[r²SCAN] Zr2FeH5 (P4/ncc): maximum local magnetic moment = 1.64 μB, μ_0M_s = 0.00 T, absolute spin polarisation at the Fermi level = 0.00 %, energy of the lowest non-ferromagnetic order relative to the ferromagnetic state = -66 meV per magnetic atom
[r²SCAN] Rb3W2O8 (C2/c) (remark: the magnetic order is undecided): maximum local magnetic moment = 0.43 μB, μ_0M_s = 0.04 T, energy of the lowest non-ferromagnetic order relative to the ferromagnetic state = 0.0 meV per magnetic atom